Calculated properties

- LuZn₁₂ (space group I4/mmm), r2SCAN-relaxed structure: r2SCAN + Boltzmann transport with a constant mean free path (remark: this method missed its lab check; the mean Hall coefficient's sign depends on the scattering that is assumed; the bands' parts of the mean Hall coefficient nearly cancel, so unequal scattering could change even its sign) 295 K ordinary Hall coeff. (low field, B along a, − for electrons, + for holes) -0.671 ×10⁻¹⁰ m³/C, ordinary weak-field Hall coefficient at 295 K with the field along the c axis (negative for electron-like carriers) 4.34 ×10⁻¹⁰ m³/C, ordinary Hall effect (OHE) coefficient averaged over orientations at 295 K (weak field, negative for electrons) 1.00 ×10⁻¹⁰ m³/C
- clean W(110) surface, reaction HfCl4 → HfCl3* + Cl* at a full inhibitor layer of 2,2,6,6-tetramethyl-3,5-heptanedione (enol) (bound by Hthd → C11H19O2* + ½ H2; 1.3 per nm²), less one molecule per cell,, 1.48 nm² supercell: rev-vdW-DF2//r2SCAN+rVV10 (remark: not checked against measurements) transition-state energy relative to the separated reactants -2.68 eV, activation energy from the adsorbed state 0.23 eV, inhibitor-induced shift in transition-state energy (inhibited minus uninhibited surface, each at its best site) -0.06 eV, reaction energy to the adsorbed products, relative to the separated reactants -2.79 eV